Formula & Case & Functional & Remark & Result \\
\hline
dried amorphous SiO2, with strained, exposed Si and 1.4 free OH per nm² & reaction O-H* + SiMe3(NMe2) → O-SiMe3* + HNMe2 (first ligand exchange), surface supercell of 1.45 nm² & r2SCAN+rVV10 & this method missed its lab check on barriers; one patch of a glass that a learned potential made & ΔE$_{TS}$ with reactants at infinite separation as reference -0.43 eV; barrier for the back reaction of the adsorbed products 1.09 eV \\
a-Si$_{3}$N$_{4}$ with 4.3 NH$_{2}$/nm² and 4.3 NH/nm² & reaction RuO4 → RuO4* (in which the surface's Si-N bond parts) at a full inhibitor layer of HCOOH (bound by HCOOH + NH2* → CHO2* + NH3; 4.3 per nm²), less one molecule per cell,, supercell area of 1.16 nm² & r2SCAN+rVV10 & not checked against measurements; a higher saddle may lie on the way; from a constrained structure, not a true saddle; its edge-sharing tetrahedra may be unusually reactive; one patch of a glass that a learned potential made; the slab has a lower form & ΔE‡ relative to the separated reactants 1.80 eV; activation barrier from the adsorbed state 2.47 eV; shift of the transition-state energy by the inhibitor, inhibited less uninhibited surface, each at its best site 1.40 eV \\
bare (0001) face of ruthenium & reaction Ru(tmm)(CO)3 → C7H5O3Ru* + H* (by C-H scission; Ru(tmm)(CO)3 = tricarbonyl(trimethylenemethane)ruthenium) at a full inhibitor layer of C6H6 (bound by C6H6 → C6H6*; 2.5 per nm²), supercell area of 1.57 nm² & rev-vdW-DF2//r2SCAN+rVV10 & not checked against measurements; an inhibitor lifts off the surface, over an unknown barrier; includes a rearrangement of the surface; the inhibitors move aside, over an unknown barrier; the top may be a constrained point on the way into the layer & ΔE‡ relative to the separated reactants 0.73 eV; shift of the transition-state energy by the inhibitor, inhibited less uninhibited surface, each at its best site 3.76 eV \\
bare (110) face of tungsten & reaction Hf(NMe2)4 → Hf(NMe2)3* + NMe2* (Hf(NMe2)4 = tetrakis(dimethylamido)hafnium) at a full inhibitor layer of isopropanol (bound by iPrOH → C3H7O* + ½ H2; 4.0 per nm²), less one molecule per cell,, supercell area of 1.48 nm² & rev-vdW-DF2//r2SCAN+rVV10 & not checked against measurements; the inhibitors move aside, over an unknown barrier & ΔE‡ relative to the separated reactants 1.20 eV; activation barrier from the adsorbed state 1.80 eV; shift of the transition-state energy by the inhibitor, inhibited less uninhibited surface, each at its best site 4.21 eV \\